DFT results

With r2SCAN+rVV10, we obtain for a film of IrO2(100) [P4_2/mnm] on Lu2SiO5(20-1) [C2/c] (remark: this method failed a lab check: work of separation) a work of separation of 1.85 J/m².